Calculated properties

PBE+D3 predicts that Sb2Te3 (R-3m) (at 2 GPa) has a computed bandgap energy of 0.0 eV. In experiments on Sb2Te3 (rhombohedral, R-3m) at ambient pressure, the band gap is 0.3 eV.
MACE-MPA-0 (machine-learned potential) predicts that CsLi2CuO2 (I4/mmm) has a minimum optical phonon frequency ω_min at the Γ point (imaginary modes negative) of 23.89 cm⁻¹.
DFT-PBE predicts that Zn3SSeTe (P3m1) (-3% (11-20) biaxial strain) has a lattice strain Δd/d0 of the (11-20) planes of 2.730 %.
r²SCAN+rVV10 predicts that cotunnite-type SnCl2 (Pnma) has an electron band mass of 0.79 m_e.
DFT-PBE gives ZrNiGe (F-43m) (on the lattice of TiNiGe) a largest single-site spin moment (m_max) of 0.000 Bohr magnetons, an isotropic shear modulus μ (Hill approximation) of 105.6 GPa, a Hill Young's modulus EH of 274.1 GPa, an elastic stiffness c11 of 377.1 GPa and an elastic stiffness c12 of 149.7 GPa.
DFT-PBEsol predicts that Sr2NbSnO6 (I4/m) has a volume of 14 Å^3/atom.
BLYP predicts that NbMo (Cmmm) has a minimum optical phonon frequency ω_min at the Γ point (imaginary modes negative) of 170.1 cm⁻¹.
DFT-PBEsol gives La2Ni4Zn3Ge3 (P6/mmm) (+1.2% (0001) biaxial strain) a lattice strain Δd/d0 of the (0001) planes of -1.130 %.